Q: What does PBE give for Zn2SnGeN4 (Pc) (biaxially strained by -0.5% in the (010) plane)?
A: The electron effective mass is 0.10 m_e.

Task: estimate the PBEsol result for SrPdGa3 (Cmcm) (+1% uniaxial strain parallel to [100]).
Answer: density of states within about 0.2 eV of the Fermi level 0.304 states/eV per atom, energy relative to the unstrained cell 0.601 meV/atom and uniaxial stress, positive in tension 0.863 GPa

Q: What does PBEsol give for HfZrO4 (Pc)?
A: The shortest distance from Hf to its first shell of neighbours is 2.026 Å and the longest distance from Hf to its first shell of neighbours is 2.217 Å.

Task: estimate the GW (G0W0@PBE) result for Li2TaPO6 (P4/m).
Answer: theoretical band gap 3.55 eV

Q: What does PBEsol give for HfPdAl (F-43m)?
A: The lowest optical phonon at the zone centre (negative if imaginary) is 169.2 cm⁻¹.

Q: What does r²SCAN give for Zr2HfO6 (I4/mmm) (under an applied pressure of 3 GPa)?
A: The theoretical smallest direct gap is 4.194 eV.

Task: estimate the PBEsol result for Sn5S2Se2Te (Imm2) (biaxially strained by +0.75% in the (010) plane).
Answer: longest distance from Sn to its first shell of neighbours 3.174 Å and strain normal to the (010) plane -0.103 %

Q: What does PBEsol give for Ga2AlN3 (P3m1)?
A: The lattice constant a is 3.158 Å, the lattice constant c is 15.37 Å, the density is 5.215 g/cm³, the mean distance to the nearest neighbour is 1.920 Å, the shortest distance from Al to its first shell of neighbours is 1.896 Å and the longest distance from Al to its first shell of neighbours is 1.914 Å.